orthorhombic BaCaTi2O6 in Pmm2; r2SCAN+rVV10; cell volume per atom 12.1 A^3/atom
tetragonal Sc5Ir4In in P4/mmm; r2SCAN; cell volume per atom 18.0 A^3/atom
Al11InP2Sb10 in Amm2; r2SCAN; cell volume per atom 28.3 A^3/atom
rhombohedral Cd2HgO3 in R-3m; r2SCAN; cell volume per atom 15.1 A^3/atom
CsRb2K2LiBi2 in R-3m; HSE06; cell volume per atom 43.1 A^3/atom
orthorhombic CaEuFe4Si4 in Cmmm; HSE06 (remark: doubtful); cell volume per atom 17.1 A^3/atom
LiCuIn4As2S4 in Pmn21; r2SCAN; cell volume per atom 24.0 A^3/atom
hexagonal Tl3OAt in P63/mmc; PET-MAD-S 1.6 (machine-learned potential); cell volume per atom 31.4 A^3/atom
Na5Li3 in Im-3m; PET-OMat-S (machine-learned potential); cell volume per atom 30.5 A^3/atom
Sc3Te in Cmcm; PBEsol; cell volume per atom 22.8 A^3/atom
MoAl4 in Cm; r2SCAN; cell volume per atom 15.8 A^3/atom
monoclinic Zr3FeCu in C2/m; EAM (force field) (remark: doubtful: it relaxed to a cell whose proportions differ from the given one's by over 8%); cell volume per atom 17.7 A^3/atom